## wurtzite gallium(III) nitride, Pd diffusing interstitially, path: the lowest for long-range travel within one plane, charge +2
DFT-r2SCAN results
remark: a change of spin could lower the barrier; a rival form or path lies close; the supercell may bias an open shell's anisotropy; not checked against measurements
strain derivative of the migration barrier for biaxial strain in the (001) plane (tensile positive): -24 meV/%
min. dE_m/dε over orientations (uniaxial stress ∥ [100], tensile ε > 0): -21 meV/%
(∂E_m/∂ε)_max over orientations, uniaxial stress along [100], tension positive: 18 meV/%

## 4H-silicon carbide, As diffusing interstitially, path: the lowest for long-range travel within one plane, charge +1
DFT-PBEsol results
remark: a change of spin could lower the barrier; a rival form or path lies close; the supercell may bias an open shell's anisotropy; not checked against measurements
strain derivative of the migration barrier for biaxial strain in the (001) plane (tensile positive): 22 meV/%
min. dE_m/dε over orientations (uniaxial stress ∥ [100], tensile ε > 0): 5 meV/%
(∂E_m/∂ε)_max over orientations, uniaxial stress along [100], tension positive: 16 meV/%